DFT results

[HSE06+D3(BJ)] Ti2Sn3S6Se4 (P3m1): calculated largest eigenvalue gap in the neighborhood of the Fermi level = 0.812 eV, calculated gap between the highest occupied and lowest unoccupied levels = 0.812 eV
[HSE06] K2MoOF5 (I4mm): net spin moment = 0.11 μB per atom